{"formula": "FeGa5", "sg": "#140", "case": "(110) face, outermost layer Ga, subsurface FeGa and, on the other side, outermost layer 2 Ga, subsurface Ga", "xc": "r2SCAN", "mean surface energy [J/m²]": 0.84, "mean tensile surface stress averaged over directions [N/m]": 1.0}
{"formula": "ordered Ga0.75Al0.25N", "sg": "#6", "case": "N monovacancy (VN), site 1a at 0.88 0 0.67", "xc": "HSE06", "remark": "further charges may be stable", "transition level above valence band (+3/+1) [eV]": 0.42, "transition level below conduction band (+3/+1) [eV]": 3.30, "transition level above valence band (+1/0) [eV]": 3.34, "transition level below conduction band (+1/0) [eV]": 0.38, "transition level above valence band (0/-1) [eV]": 3.47, "transition level below conduction band (0/-1) [eV]": 0.24}